DFT results

crystal	space group	method	result
MgRh2As	Fm-3m	r²SCAN	largest atomic magnetic moment 0.48 μ_B; saturation magnetisation μ_0M_s 0.20 T; modulus of the electron spin polarization P(EF) 61 %; min(E_non-FM) − EFM 29 meV per magnetic atom
Pb5O3(CO3)2	P21/c	r²SCAN+rVV10	mean atomic volume 17.5 Å³ per atom
lithium orthoniobate (Li3NbO4)	#31	r²SCAN	modulus of rigidity (G) 30.6 GPa; Young's modulus 79.1 GPa
CaHf4N5	#166	r²SCAN	mean atomic volume 12.1 Å³ per atom
AgNbCl6	#148	derived from perturbation theory for the dielectric response (r²SCAN)	maximum principal refractive index n_max 2.38; largest principal component of the Born dynamical charge on niobium 7.07 e
Sc2Ta4O2Se11	P-1	r²SCAN+rVV10	energy above the convex hull of competing phases 61 meV atom⁻¹
SrZnOSe	#186	r²SCAN	mean atomic volume 20.7 Å³ per atom
BaPt2Ge2	#129	r²SCAN	mean atomic volume 20.9 Å³ per atom
Al4SnS4	Pa-3	r²SCAN	mean atomic volume 22.7 Å³ per atom
Ca3GeTe4	#160	rev-vdW-DF2	calculated density 4.67 g cm⁻³
SrSnSiS4	#40	r²SCAN+rVV10	calculated density 3.57 g cm⁻³; energy above the convex hull of competing phases 9 meV atom⁻¹; cohesive energy Ec 4.44 eV atom⁻¹
KTlO	C2/m	r²SCAN	electronic part of the relative permittivity (εel) 4.70